Calculated properties

* Mn₂PdN in R-3m: r2SCAN meta-GGA (remark: metallic, and in good metals electrons carry most of the heat) bulk over shear modulus 1.97, longitudinal sound speed 5.49 km/s, transverse sound speed 3.02 km/s, mean sound speed 3.37 km/s, Debye temperature 435 K, minimum lattice thermal conductivity 1.2 W/(m K)
* Ba5Zn4In in P4/mmm: r2SCAN meta-GGA (remark: metallic, and in good metals electrons carry most of the heat) bulk over shear modulus 1.48, longitudinal sound speed 2.96 km/s, transverse sound speed 1.77 km/s, mean sound speed 1.96 km/s, Debye temperature 178 K, minimum lattice thermal conductivity 0.34 W/(m K)
* Ca3(BO3)2 in R-3c: r2SCAN meta-GGA bulk over shear modulus 2.51, longitudinal sound speed 6.90 km/s, transverse sound speed 3.52 km/s, mean sound speed 3.94 km/s, Debye temperature 520 K, minimum lattice thermal conductivity 1.5 W/(m K)
* ScF₃ (scandium fluoride) in P6/mmm: r2SCAN meta-GGA bulk over shear modulus 1.97, longitudinal sound speed 7.14 km/s, transverse sound speed 3.93 km/s, mean sound speed 4.38 km/s, Debye temperature 499 K, minimum lattice thermal conductivity 1.2 W/(m K)
* CaLa₂GeO₆ in R-3: r2SCAN meta-GGA bulk over shear modulus 2.54, longitudinal sound speed 5.92 km/s, transverse sound speed 3.01 km/s, mean sound speed 3.37 km/s, Debye temperature 426 K, minimum lattice thermal conductivity 1.2 W/(m K)
* InMoOF₂ in P4/mmm: r²SCAN+U bulk over shear modulus 2.67, longitudinal sound speed 5.30 km/s, transverse sound speed 2.65 km/s, mean sound speed 2.97 km/s, Debye temperature 359 K, minimum lattice thermal conductivity 0.97 W/(m K)
* Ba₃Fe₂ScO₉ in P-3m1: r²SCAN+U (remark: metallic, and in good metals electrons carry most of the heat) bulk over shear modulus 1.62, longitudinal sound speed 6.34 km/s, transverse sound speed 3.69 km/s, mean sound speed 4.09 km/s, Debye temperature 520 K, minimum lattice thermal conductivity 1.4 W/(m K)
* Ba₄Ta₃VO₁₂ in Im-3m: r²SCAN+U (remark: metallic, and in good metals electrons carry most of the heat) bulk over shear modulus 1.64, longitudinal sound speed 6.04 km/s, transverse sound speed 3.51 km/s, mean sound speed 3.89 km/s, Debye temperature 484 K, minimum lattice thermal conductivity 1.3 W/(m K)
* C₈H₂₀N₁₄Ni in P-1: r²SCAN+rVV10 bulk over shear modulus 2.17, longitudinal sound speed 4.43 km/s, transverse sound speed 2.37 km/s, mean sound speed 2.64 km/s, Debye temperature 394 K, minimum lattice thermal conductivity 1.3 W/(m K)
* Sr₂NiZn in R3m: r²SCAN+rVV10 (remark: metallic, and in good metals electrons carry most of the heat) bulk over shear modulus 2.49, longitudinal sound speed 3.16 km/s, transverse sound speed 1.62 km/s, mean sound speed 1.81 km/s, Debye temperature 172 K, minimum lattice thermal conductivity 0.36 W/(m K)
* As₂TeSe₂ in R-3m: r²SCAN+rVV10 bulk over shear modulus 1.57, longitudinal sound speed 3.52 km/s, transverse sound speed 2.07 km/s, mean sound speed 2.29 km/s, Debye temperature 234 K, minimum lattice thermal conductivity 0.50 W/(m K)
* AgAl₃(BO₃)₄ in R32: r2SCAN meta-GGA bulk over shear modulus 1.85, longitudinal sound speed 8.84 km/s, transverse sound speed 4.95 km/s, mean sound speed 5.51 km/s, Debye temperature 791 K, minimum lattice thermal conductivity 2.4 W/(m K)
* Ca₅PdIn₄ in P4/mmm: r2SCAN meta-GGA (remark: metallic, and in good metals electrons carry most of the heat) bulk over shear modulus 2.04, longitudinal sound speed 3.81 km/s, transverse sound speed 2.07 km/s, mean sound speed 2.31 km/s, Debye temperature 230 K, minimum lattice thermal conductivity 0.49 W/(m K)
* Y₂ScCBi in P4/mmm: r2SCAN meta-GGA (remark: metallic, and in good metals electrons carry most of the heat) bulk over shear modulus 1.52, longitudinal sound speed 4.90 km/s, transverse sound speed 2.90 km/s, mean sound speed 3.21 km/s, Debye temperature 340 K, minimum lattice thermal conductivity 0.75 W/(m K)
* CaPtIn₄ in Cmcm: r2SCAN meta-GGA (remark: metallic, and in good metals electrons carry most of the heat) bulk over shear modulus 2.25, longitudinal sound speed 3.61 km/s, transverse sound speed 1.91 km/s, mean sound speed 2.13 km/s, Debye temperature 221 K, minimum lattice thermal conductivity 0.50 W/(m K)
* Y₃IrAl₃SnSi in P-6: r2SCAN meta-GGA (remark: metallic, and in good metals electrons carry most of the heat) bulk over shear modulus 1.39, longitudinal sound speed 5.54 km/s, transverse sound speed 3.36 km/s, mean sound speed 3.71 km/s, Debye temperature 403 K, minimum lattice thermal conductivity 0.91 W/(m K)
* ZrCoZn5 in P4/mmm: r2SCAN meta-GGA (remark: metallic, and in good metals electrons carry most of the heat) bulk over shear modulus 1.99, longitudinal sound speed 4.88 km/s, transverse sound speed 2.68 km/s, mean sound speed 2.99 km/s, Debye temperature 354 K, minimum lattice thermal conductivity 0.91 W/(m K)
* Hf₄CuSi₄ in C2/m: r2SCAN meta-GGA (remark: metallic, and in good metals electrons carry most of the heat) bulk over shear modulus 1.53, longitudinal sound speed 5.48 km/s, transverse sound speed 3.24 km/s, mean sound speed 3.58 km/s, Debye temperature 421 K, minimum lattice thermal conductivity 1.0 W/(m K)
* Na2ZnSi3O8 in P21: r2SCAN meta-GGA bulk over shear modulus 1.53, longitudinal sound speed 5.63 km/s, transverse sound speed 3.33 km/s, mean sound speed 3.69 km/s, Debye temperature 471 K, minimum lattice thermal conductivity 1.3 W/(m K)
* AgGaCr₄Se₈ in F-43m: r2SCAN meta-GGA bulk over shear modulus 2.45, longitudinal sound speed 4.53 km/s, transverse sound speed 2.33 km/s, mean sound speed 2.61 km/s, Debye temperature 279 K, minimum lattice thermal conductivity 0.66 W/(m K)
* C₆H₈Cl₂N₂O₂Zn in Pc: r²SCAN+rVV10 bulk over shear modulus 2.32, longitudinal sound speed 3.73 km/s, transverse sound speed 1.95 km/s, mean sound speed 2.18 km/s, Debye temperature 289 K, minimum lattice thermal conductivity 0.84 W/(m K)
* LaTa₂Fe₉ in R-3m: r2SCAN meta-GGA (remark: metallic, and in good metals electrons carry most of the heat) bulk over shear modulus 1.82, longitudinal sound speed 5.14 km/s, transverse sound speed 2.90 km/s, mean sound speed 3.22 km/s, Debye temperature 395 K, minimum lattice thermal conductivity 1.0 W/(m K)
* Ca2Ni6P3 in P-62m: r2SCAN meta-GGA (remark: metallic, and in good metals electrons carry most of the heat) bulk over shear modulus 1.86, longitudinal sound speed 6.29 km/s, transverse sound speed 3.52 km/s, mean sound speed 3.92 km/s, Debye temperature 484 K, minimum lattice thermal conductivity 1.3 W/(m K)
* La₂BiInO₇ in Imma: r2SCAN meta-GGA bulk over shear modulus 2.11, longitudinal sound speed 5.82 km/s, transverse sound speed 3.14 km/s, mean sound speed 3.50 km/s, Debye temperature 425 K, minimum lattice thermal conductivity 1.1 W/(m K)